Task: estimate the HSE06 hybrid DFT result for N replacing O next to H in an interstitial position (N(O)–H(i)) in α-quartz SiO2 (P3221) (charge -1, spin 1/2, about C1 symmetry, nucleus: N with 1 H at 1.08 Å and 2 Si at 1.67 Å, part of the defect, 1.08 Å from the atom with the most spin) (remark: this charge is never the stable one).
Answer: nitrogen-14 hyperfine interaction tensor eigenvalue closest to zero 58.1 MHz, ¹⁴N A-tensor eigenvalue of intermediate magnitude 58.1 MHz, ¹⁴N HFC tensor principal value of greatest magnitude 69.2 MHz and core spin-polarisation contribution to the ¹⁴N Fermi contact term -2.55 MHz

Task: estimate the HSE06 hybrid DFT result for interstitial H next to interstitial O in β-Si3N4 (P63/m) (charge 0, spin 1/2, about C1 symmetry, nucleus: N with 3 Si at 1.75 to 1.77 Å, 2.16 Å from the atom with the most spin) (remark: this charge is never the stable one).
Answer: nitrogen-14 hyperfine interaction tensor eigenvalue closest to zero 2.27 MHz, ¹⁴N A-tensor eigenvalue of intermediate magnitude 2.31 MHz, ¹⁴N HFC tensor principal value of greatest magnitude 54.9 MHz and core spin-polarisation contribution to the ¹⁴N Fermi contact term -17.5 MHz

Q: What does HSE06 hybrid DFT give for C replacing N next to a vacancy on the O sublattice (C(N)–V(O)) in sinoite (Si2N2O) (charge +2, spin 1/2, about C1 symmetry, nucleus: N with 3 Si at 1.71 to 1.74 Å, 2.84 Å from the atom with the most spin)?
A: The nitrogen-14 hyperfine interaction tensor eigenvalue closest to zero is 4.84 MHz, the ¹⁴N A-tensor eigenvalue of intermediate magnitude is 4.89 MHz, the ¹⁴N HFC tensor principal value of greatest magnitude is 9.83 MHz and the core spin-polarisation contribution to the ¹⁴N Fermi contact term is -1.44 MHz.

Task: estimate the HSE06 hybrid DFT result for a vacancy of N in wurtzite GaN (P63mc) (charge 0, spin 1/2, about Cs symmetry, nucleus: N with 4 Ga at 1.94 to 1.95 Å, 1.95 Å from the atom with the most spin).
Answer: nitrogen-14 hyperfine interaction tensor eigenvalue closest to zero 28.0 MHz, ¹⁴N A-tensor eigenvalue of intermediate magnitude 28.1 MHz, ¹⁴N HFC tensor principal value of greatest magnitude 36.9 MHz and core spin-polarisation contribution to the ¹⁴N Fermi contact term -2.49 MHz